First-principles data

TASK on r²SCAN geometries run on Si-substituted GaP (F-43m, P-site dopant fraction 6.25%, dopant concentration 1.5×10²¹ cm⁻³), periodic dopants in charge state q = 0, undoped lattice parameters from r2SCAN, w/o SOC (remark: not checked against measurements) finished: Fermi level below the valence band edge = 0.300 eV, Fermi level below the conduction band edge = 2.448 eV
TASK on r²SCAN geometries run on cubic BN (F-43m) with Be on 1.56% of the B sites (1.3×10²¹ cm⁻³), periodic array of neutral dopants, at the undoped r2SCAN lattice, no spin-orbit coupling (remark: not checked against measurements) finished: Fermi level below the valence band edge (undoped host with as many holes in rigid bands) = 0.207 eV, density of states at the Fermi level (undoped host with as many holes in rigid bands) = 9.6e+21 per eV per cm³